First-principles data

crystal	space group	case	method	remark	result
wurtzite AlN with In on 16.7% of the cation sites, with the dopants filling adjacent basal planes in turn	-	stress-free, Al40In8N48 cell, single domain	HSE06	not checked against measurements	stiffness tensor element c<sub>11</sub> 358 GPa; stiffness tensor element c<sub>12</sub> 130 GPa; stiffness tensor element c<sub>13</sub> 108 GPa; stiffness tensor element c<sub>33</sub> 368 GPa; stiffness tensor element c<sub>44</sub> 100 GPa
initially clean monoclinic HfO<sub>2</sub>(-111) with 5.3 × 10¹⁴ O atoms per cm² replaced, each by 2 F atoms	-	surface area of 1.31 nm² per cell	rev-vdW-DF2//r²SCAN+rVV10	-	ΔV<sub>vac</sub> relative to the unmodified surface, referenced to the bulk-like potential in the slab interior 1.49 eV
InGaZnO<sub>4</sub> (amorphous, quench rate = 270 K/ps)	-	Zn atom (neighbours O at 1.88, 1.95, 2.02 and 2.17 Å; nearest metal Ga at 2.83 Å), quenched, defect-free, sample ID 1	r²SCAN ΔSCF	not checked against measurements; a learned potential made the glass	Zn 2p core-level binding energy shift relative to the Zn average in the defect-free film 0.16 eV
α-quartz SiO2(0001) with 9.7 geminal silanols per nm²	-	etch step (*O)2SiF2 + CH3F(g) → (*O)SiF3 + *OCH3 (CH3F breaking the Si-O back bond), 1.44 nm² cell	HSE06-D3(BJ)//r²SCAN+rVV10 with a ωB97M-V cluster correction	r2SCAN+rVV10 missed its lab check on barriers	barrier height ΔE‡ above the adsorbed pre-reaction complex 3.40 eV; transition-state energy relative to the separated reactants 2.99 eV; reverse barrier from an intermediate 1.50 eV
GaAs (space group F-43m) doped with Zn to 1.4×10²¹ cm⁻³ (6.25% substitution of Ga)	-	periodically doped with neutral impurities, r2SCAN cell parameters from before doping, excluding SOC	TASK on r²SCAN geometries	not checked against measurements	hole Fermi energy measured down from the top of the valence band 0.340 eV; Fermi level position below the conduction band minimum 1.880 eV
gas-phase dissociative ionization e⁻ + SeH(OMe) → Se(OMe) + H⁺ + 2 e⁻	-	-	B2GP-PLYP-D3(BJ)//ωB97X-D3(BJ)	not checked against measurements	0 K thermochemical threshold energy 16.43 eV
F on O's site in amorphous In-Ga oxide (In:Ga = 1:2)	-	Fermi level at the conduction band minimum, against ½F2 and ½O2	DD-PBE0	a learned potential made the glass; not checked against measurements; some sites trap no further electrons	site-to-site variation (standard deviation) of ΔH<sub>f</sub> for the defect with charge +1 0.36 eV
GaN	P6<sub>3</sub>mc	ordered In-for-Ga substitution (1 per 2 Ga sites), hexagonal wurtzite, P3m1-symmetric GaInN<sub>2</sub> cell with no net charge, containing pure In (0001) atomic layers, stretched along [0001], free of lateral and shear stress	r2SCAN	-	bond distance r_In–N (bond with the largest elongation, ε<sub>tensile</sub> = 12.5%) 2.423 angstrom; bond distance r_In–N (bond with the largest elongation, ε<sub>tensile</sub> = 15%) 2.540 angstrom; bond distance r_In–N (bond with the largest elongation, ε<sub>tensile</sub> = 16.2%) 2.605 angstrom; bond distance r_In–N (bond with the largest elongation, ε<sub>tensile</sub> = 17.5%) 2.682 angstrom
dissociation of adsorbed BH<sub>2</sub>Cl into adsorbed BH<sub>2</sub> and Cl on Cu(111)	-	-	harmonic transition-state theory on RPBE//rev-vdW-DF2	-	200 °C forward rate constant, log10(k/s⁻¹) 9.1; 300 °C forward rate constant, log10(k/s⁻¹) 9.7; 400 °C forward rate constant, log10(k/s⁻¹) 10.2; common logarithm of the rate constant of the back reaction in s⁻¹ per site, at 300 °C and unit coverages 10.5; log10 of the reaction probability per incident gas molecule at 300 °C -5.0
gas-phase dissociation nPrNH2 → nPr + NH2	-	parent molecule: propylamine	CCSD(T)//ωB97X-D3(BJ)	not checked against measurements	BDE at 0 K 3.58 eV
2H-WSe2	P63/mmc	interstitial Pd, with the pure elements as reservoirs	r²SCAN+rVV10 with HSE06 band edges	a lower state may be missing; not checked against measurements	defect formation energy E^f for a mid-gap Fermi level 1.61 eV; equilibrium charge state for a mid-gap Fermi level 0.00 e
isolated neutral Y–Mo atom pair	-	ΔE = E<sub>pair</sub> − ΣE_atom, lowest electronic state identified	scalar-relativistic MP2	not checked against measurements	interaction energy ΔE<sub>int</sub> at 0.9 Å 309.7 eV; interaction energy ΔE<sub>int</sub> at 1 Å 191.8 eV; interaction energy ΔE<sub>int</sub> at 1.1 Å 118.8 eV; interaction energy ΔE<sub>int</sub> at 1.2 Å 73.65 eV; interaction energy ΔE<sub>int</sub> at 1.3 Å 44.79 eV; interaction energy ΔE<sub>int</sub> at 1.4 Å 26.22 eV
W (110), bare	-	reaction HfCp(NMe2)3 → C11H22HfN3* + H* (by C-H scission; HfCp(NMe2)3 = (cyclopentadienyl)tris(dimethylamido)hafnium) at a full inhibitor layer of trimethylamine (bound by NMe3 → C3H8N* + ½ H2; 3.4 per nm²), surface cell area 1.48 nm², p = 10 Pa	transition-state theory on optB88-vdW//r²SCAN+rVV10	not checked against measurements; the inhibitors move aside, over an unknown barrier; with estimated vibrations	Arrhenius parameter E<sub>a</sub> for the rate constant from the adsorbed state at 250 °C 1.51 eV; log10 of the rate constant from the adsorbed state in s⁻¹ at 250 °C -6.3; decadic logarithm of the reaction probability per incident molecule at 250 °C -18.1
perovskite SrHfO<sub>3</sub> with 2 N substituting for O and 1 O vacancy per 8 formula units	-	lowest-energy config. found, stress = 0, SG P1, pseudocubic a ≤ b ≤ c, single domain, 0 K, const. strain	LDA	not checked against measurements	effective k value along b over ±1 MV/cm 28.6; electric-field-induced polarisation at 1 MV/cm along the stiffer of +b and −b 2.44 μC/cm²; stored energy density at 1 MV/cm along the b axis for the stiffer field polarity 1.22 J/cm³; ΔP<sub>b</sub> from 0 to 1 MV/cm (E ∥ b, softer sense) 2.45 μC/cm²; energy-storage density W at E = 1 MV/cm (E ∥ b, softer polarity) 1.22 J/cm³
gas-phase ion-pair formation e⁻ + GeH3(iBu) → GeH2(iBu)⁺ + H⁻ + e⁻	-	-	ωB97M-V//ωB97X-D3(BJ)	not checked against measurements	0 K thermochemical threshold energy 9.62 eV
8-formula-unit anatase TiO<sub>2</sub> cell containing 1 Ba_Ti and 1 oxygen vacancy (V_O)	-	lowest-energy configuration found, zero stress, space group Cm, ideal anatase axes with a ≤ b	LDA	the same calculation in r2SCAN+rVV10 missed its lab check; the anatase cell is probably only metastable; the anatase cell is partly reconstructed; functionals give different space groups; the cell is polar, so this may be a frozen ferroelectric's response	soft-mode frequency along the a axis 109 cm⁻¹; soft-mode frequency along the b axis 151 cm⁻¹; soft-mode frequency along the c axis 344 cm⁻¹; soft-mode share of the a-axis lattice permittivity 0.25; soft-mode fraction of the ionic dielectric tensor component ε<sub>ion</sub>,bb 0.21; c-axis soft-mode contribution normalized to the c-axis ionic dielectric constant 0.13